Computed values

Q: What does DFT-PBEsol give for Ti6IrSnO(201) surface [Pmn21]?
A: The surface energy is 2.1 J/m2.

Q: What does DFT (r2SCAN) give for the (101) surface of PbLa7GaAl7O24 [P1]?
A: The surface energy is 1.5 J/m2.

Q: What does r²SCAN+rVV10 give for the (10-2) surface of LiTl2In3F12 [P21/c] (another cut)?
A: The surface energy is 0.5 J/m2.

Task: estimate the DFT-PBEsol result for a (221)-oriented surface of strontium nitrate (Sr(NO3)2) [Pa-3].
Answer: surface energy 0.3 J/m2

Q: What does DFT (r2SCAN) give for Ta3Re4Al(314) surface [I4/mmm]?
A: The surface energy is 3.4 J/m2.

Q: What does DFT (r2SCAN) give for SrB3C3 clathrate(111) surface?
A: The surface energy is 1.0 J/m2.

Q: What does DFT (r2SCAN) give for Zr32O9N27(10-10) surface [P31m]?
A: The surface energy is 1.8 J/m2.

Q: What does DFT (r2SCAN) give for SrB2C2(102) surface [P4/mbm]?
A: The surface energy is 1.4 J/m2.

Q: What does DFT (r2SCAN) give for PrFeGe2(010) surface [P-1]?
A: The surface energy is 1.0 J/m2.

Q: What does DFT (r2SCAN) give for a (20-1)-oriented surface of magnesium sesquicarbide (Mg2C3) [C2/m]?
A: The surface energy is 0.9 J/m2.

Q: What does DFT (r2SCAN) give for GdCuHg7Zn7Se8S8(010) surface [Cm]?
A: The surface energy is 0.3 J/m2.

Task: estimate the DFT (r2SCAN) result for GeSi3(10-10) surface [P-3m1].
Answer: surface energy 1.2 J/m2

Q: What does DFT (r2SCAN) give for Sc3MgCu8(01-13) surface [P3m1]?
A: The surface energy is 1.6 J/m2.

Q: What does r²SCAN+D4 give for LiSiO(OH)3(11-1) surface [Pc] (remark: perhaps lowered by a distortion)?
A: The surface energy is 0.5 J/m2.

Task: estimate the DFT (r2SCAN) result for the (110) surface of BaCu4Ag [Cmmm].
Answer: surface energy 0.9 J/m2

Q: What does DFT (r2SCAN) give for K3WAsSe3(010) surface [Pnma]?
A: The surface energy is 0.2 J/m2.

Q: What does DFT (r2SCAN) give for Ca7GeTe8F48(100) surface [Imm2] (remark: perhaps lowered by a distortion)?
A: The surface energy is 0.3 J/m2.

Q: What does r²SCAN+rVV10 give for Ca3Mg2As3(10-12) surface [P63/mcm]?
A: The surface energy is 0.7 J/m2.

Task: estimate the DFT (r2SCAN) result for the (011) surface of Ac3Cu4Ge4 [Immm].
Answer: surface energy 1.0 J/m2

Q: What does DFT (r2SCAN) give for the (21-1) surface of Sc6Nb2C7 [C2]?
A: The surface energy is 1.7 J/m2.

Q: What does DFT (r2SCAN) give for scheelite-type yttrium orthovanadate(213) surface?
A: The surface energy is 1.1 J/m2.

Task: estimate the r²SCAN+rVV10 result for the (001) surface of Zr2As [P4/nmm].
Answer: surface energy 1.9 J/m2

Task: estimate the DFT (r2SCAN) result for a (102)-oriented surface of zirconium diphosphide (ZrP2) [Pnma].
Answer: surface energy 1.2 J/m2

Task: estimate the r²SCAN+U result for the (102) surface of Sr3Fe2TiO8 [P4/mmm].
Answer: surface energy 1.1 J/m2

Task: estimate the DFT (r2SCAN) result for Ta12C7(0001) surface [P31m].
Answer: surface energy 2.8 J/m2

Q: What does r²SCAN+rVV10 give for the (01-12) surface of TlCu3O2 [P-3m1]?
A: The surface energy is 0.5 J/m2.

Task: estimate the DFT (r2SCAN) result for the (001) surface of HgAl4 [Pmmn] (another cut).
Answer: surface energy 0.3 J/m2

Task: estimate the DFT (r2SCAN) result for Zr5W3Re4Si6(100) surface [Amm2].
Answer: surface energy 2.9 J/m2

Task: estimate the r²SCAN+rVV10 result for Sr2BeSb2(310) surface [Ibam].
Answer: surface energy 0.7 J/m2

Q: What does DFT (r2SCAN) give for the (201) surface of Sc2HfNbC2N2 [Cmmm]?
A: The surface energy is 1.6 J/m2.

Task: estimate the DFT (r2SCAN) result for the (100) surface of MnNi2Pt3 [P4/mmm].
Answer: surface energy 2.2 J/m2

Q: What does r²SCAN+rVV10 give for a (201)-oriented surface of tantalum oxytriiodide (TaOI3) [C2/m]?
A: The surface energy is 0.2 J/m2.